[hybrid DFT (HSE06)] GaAg2BO4 (I-4): calculated direct gap E_g^dir = 2.45 eV
[r²SCAN+rVV10] Co2Na4Cs2O5 (P42/mnm): calculated bandgap energy = 1.65 eV
[DFT (r2SCAN)] BaMn2Ru4O11 (P63mc): bulk modulus K = 157 GPa
[HSE06, with r²SCAN's spin-orbit correction] zinc-blende AlAs (F-43m): calculated band gap E_g in the photovoltaic cell = 2.00 eV; vs measured: band gap 2.15 eV (zincblende, 298 K)